Simulation summary

Ag<sub>2</sub>Ge<sub>2</sub>Sb<sub>2</sub>Se<sub>5</sub>S (No. 7) was studied in r2SCAN with the gap of HSE06, with independent particles, where its highest principal refractive index at 1550 nm equals 3.73.
Within r2SCAN+rVV10, CsKIn<sub>2</sub>Sb<sub>8</sub> (No. 31) is found to have a lattice thermal conductivity along a at 300 K by the Boltzmann equation in r2SCAN of 2.37 W/(m K), a lattice thermal conductivity along b at 300 K by the Boltzmann equation in r2SCAN of 0.57 W/(m K), a lattice thermal conductivity along c at 300 K by the Boltzmann equation in r2SCAN of 0.52 W/(m K), a free path beyond which half of the heat is carried at 300 K by the Boltzmann equation in r2SCAN of 15.5 nm, a mean lattice thermal conductivity with one isotope of each element at 300 K by the Boltzmann equation in r2SCAN of 1.16 W/(m K) and a share of the heat-carrying phonons' scattering that is by four-phonon collisions at 300 K by the Boltzmann equation in r2SCAN of 13.0 %.